DFT results

Within HSE, Sr2Ca2In2N (space group I41/amd) (remark: doubtful: it includes the strain energy of another functional's geometry) is found to have a formation energy of -0.6 eV/atom.

A neutral vacancy on the oxygen sublattice (site 2 of 5) in BaUSi2O8 (space group Cmcm) (24-atom cell) was studied in GGA-PBEsol, where its net magnetic moment of the simulation cell (spin only) equals 2 μB.